Calculated properties

Calculations on an O vacancy near the interface of HfO2/SiO2 on Si(110) (0.4 Å into the amorphous SiO2 from interface 3, the second interface of SiO2 with HfO2, total charge 0, reaction: Si-Si + H2 → Si-H + H-Si) with DFT (r2SCAN) (remark: one path at one site in one model; not checked against measurements) yield an energy of the transition state relative to the neutral site alone and H2 in the gas of 2.49 eV and an energy of the final state relative to the neutral site alone and H2 in the gas of 0.05 eV.

With DFT (r2SCAN), we obtain for O vacancy in the vicinity of the a-SiO2/a-HfO2 interface (model no. 2) (5.4 Å into the amorphous HfO2 from interface 1, total charge 0, reaction: among the atoms of the O vacancy + H2, a step that breaks Hf-H, Hf-H, Hf-H and Hf-O and forms Hf-H, Hf-H, Hf-O, Hf-H and Hf-O) (remark: one path at one site in one model; a more direct path may be much lower; not checked against measurements) an energy of the transition state relative to the neutral site alone and H2 in the gas of -0.42 eV.

Calculations on a near-interface O vacancy in the nitrided SiO2/4H-SiC system on the polar (0001) and (000-1) faces (0.6 Å into the amorphous SiO2 from interface 2, the C face, (000-1), of 4H-SiC against nitrided SiO2, total charge 0, reaction: Si-C + H2 → Si-H + H-C) with hybrid DFT (HSE06) (remark: one path at one site in one model; not checked against measurements) yield an energy of the transition state relative to the neutral site alone and H2 in the gas of 2.44 eV and an energy of the final state relative to the neutral site alone and H2 in the gas of -0.09 eV.